Simulation summary

We ran CCSD(T)//ωB97X-D3(BJ) on dissociative electron attachment to gas-phase MgH(NH$_2$) producing MgH⁻ and NH$_2$ (remark: not checked against measurements) and found that its 0 K thermochemical threshold energy is 2.79 eV. We ran CCSD(T)//ωB97X-D3(BJ) on the gas-phase dissociative ionization e⁻ + CH2Ph → Ph + CH2⁺ + 2 e⁻ (parent molecule: benzyl radical) (remark: not checked against measurements) and found that its 0 K thermochemical threshold energy is 15.57 eV. We ran r2SCAN-D4//ωB97X-D3(BJ) on dissociative electron attachment to gas-phase GeH$_2$(SiH$_3$) producing GeH$_2$⁻ and SiH$_3$ (remark: not checked against measurements) and found that its 0 K thermochemical threshold energy is 0.89 eV. We ran r2SCAN-D4//ωB97X-D3(BJ) on the gas-phase dissociative electron attachment e⁻ + Ti(C5Me5) → Ti⁻ + C5Me5 (remark: not checked against measurements; a ground state's spin is unsure) and found that its 0 K thermochemical threshold energy is 3.00 eV. We ran r2SCAN-D4//ωB97X-D3(BJ) on the gas-phase dissociative electron attachment e⁻ + Pd(hfac)2 → Pd(hfac) + hfac⁻ (hfac: hexafluoroacetylacetonato) (remark: not checked against measurements) and found that its 0 K thermochemical threshold energy is -0.13 eV. We ran CCSD(T)//ωB97X-D3(BJ) on dissociative electron attachment to gas-phase CF$_3$NO producing CF$_3$⁻ and NO (parent molecule: trifluoronitrosomethane) (remark: not checked against measurements) and found that its 0 K thermochemical threshold energy is -0.05 eV. We ran ωB97M-V//ωB97X-D3(BJ) on the electron-induced heterolysis (CH$_2$SiH$_3$)$_2$ → SiH$_3$CH$_2$CH$_2$⁺ + SiH$_3$⁻ in the gas phase (parent molecule: 1,4-disilabutane) (remark: not checked against measurements) and found that its 0 K thermochemical threshold energy is 9.05 eV. When the gas-phase dissociative ionization e⁻ + GeH3Cl → GeH2Cl + H⁺ + 2 e⁻ is calculated with CCSD(T)//ωB97X-D3(BJ) (remark: not checked against measurements), the 0 K thermochemical threshold energy is 17.16 eV. When the reaction GeF$_3$I(g) + e⁻ → GeF$_2$I(g) + F⁻(g) is calculated with CCSD(T)//ωB97X-D3(BJ) (remark: not checked against measurements), the 0 K thermochemical threshold energy is 1.88 eV. We ran ωB97M-V//ωB97X-D3(BJ) on the gas-phase ion-pair formation e⁻ + Si2 → Si⁺ + Si⁻ + e⁻ (parent molecule: disilicon) (remark: not checked against measurements) and found that its 0 K thermochemical threshold energy is 9.95 eV. When the gas-phase dissociative ionization e⁻ + ZnEt2(OH2) → ZnEt2 + H2O⁺ + 2 e⁻ is calculated with B2GP-PLYP-D3(BJ)//ωB97X-D3(BJ) (remark: not checked against measurements), the 0 K thermochemical threshold energy is 12.67 eV. We ran B2GP-PLYP-D3(BJ)//ωB97X-D3(BJ) on the gas-phase dissociative ionization e⁻ + CH3OO → O2 + CH3⁺ + 2 e⁻ (parent molecule: methylperoxyl radical) (remark: not checked against measurements) and found that its 0 K thermochemical threshold energy is 10.92 eV. We ran CCSD(T)//ωB97X-D3(BJ) on the gas-phase ion-pair formation e⁻ + AcOMe → CH3OC(O)CH2⁺ (rearranged) + H⁻ + e⁻ (parent molecule: methyl acetate) (remark: not checked against measurements) and found that its 0 K thermochemical threshold energy is 11.94 eV. When the gas-phase dissociative ionization e⁻ + HfMeCl3 → HfCl3 + CH3⁺ + 2 e⁻ is calculated with CCSD(T)//ωB97X-D3(BJ) (remark: not checked against measurements), the 0 K thermochemical threshold energy is 13.14 eV. We ran B2GP-PLYP-D3(BJ)//ωB97X-D3(BJ) on the gas-phase dissociative electron attachment e⁻ + AuMe(PH3) → Au(PH3) + CH3⁻ (remark: not checked against measurements) and found that its 0 K thermochemical threshold energy is 3.27 eV. When the gas-phase dissociative ionization e⁻ + Ru(allyl)Br(CO)3 → Ru(allyl)Br(CO)2⁺ + CO + 2 e⁻ is calculated with B2GP-PLYP-D3(BJ)//ωB97X-D3(BJ) (remark: not checked against measurements), the 0 K thermochemical threshold energy is 9.81 eV.